First-principles data

| crystal | space group | method | remark | hole mass (harmonic mean over directions) [m_e] |
|---|---|---|---|---|
| K2TaNbO6 | #123 | PBE | doubtful | 1.509 |